Calculated properties

According to PET-OMat-S (machine-learned potential), zincblende SiGe (No. 216) has a polycrystalline transverse sound velocity of 3.739 km s⁻¹ and a θD^el of 439.1 K.
According to EAM (force field), A15 Mo₃Al (-2.4% (001) biaxial strain) has an atomic volume of 15.9 Å^3/atom.
According to MACE-MPA-0 (machine-learned potential), orthorhombic InGaTe₂ (No. 23) (+1.6% biaxial (001) strain at constant perpendicular cell length) has a strain energy per atom of 3.143 meV atom⁻¹ and an average of the two in-plane principal stresses (tension taken as positive) of 0.975 GPa.
According to DFT (r2SCAN), tetragonal NaGe₅ (No. 113) (+1% strain applied along the [110] axis) has a calculated energy band gap of 0.00 eV.
At the DFT-PBE level, trigonal ScAlN₂ (No. 156) (-1.5% (0001) biaxial strain) shows an atomic volume of 12.4 Å^3/atom.
At the PET-OMat-S (machine-learned potential) level, tetragonal Na₂Zn₂CSe (No. 99) (-1.5% strain applied along the [110] axis) shows an atomic volume of 18.2 Å^3/atom.
At the DFT-PBEsol level, orthorhombic TiSiO₄ (No. 65) (-0.75% (001) biaxial strain) shows an atomic volume of 9.0 Å^3/atom.
According to PET-OMat-S (machine-learned potential), hexagonal HgTe (No. 194) has a relative energy vs. the P3221 polymorph of 91.27 meV atom⁻¹.